Calculated properties

Q: What does v2-sregTM give for a film with its surfaces parallel to the (001) planes of Ir2Rh (with a thickness of about 11 Å)?
A: The computed band-gap energy is 0.00 eV.

Q: What does HSE03 give for the TiV3(100) surface (P4/nmm) (d_slab = 8.9 Å)?
A: The computed band-gap energy is 0.00 eV.